Within r2SCAN+rVV10, R3m InSe(0001) on P-3m1 SrMg2As2(0001) is found to have a work per unit area to separate the interface into two free surfaces of 0.32 J/m², a minimum distance across the interface d_min of 2.88 Å and an interface dipole of 0.11 eV. a CrP2/β-Ga2O3(100) stack was studied in r2SCAN with HSE06 band edges (remark: this method failed its lab check), where its φBn equals 1.39 eV and its φBp equals 2.80 eV.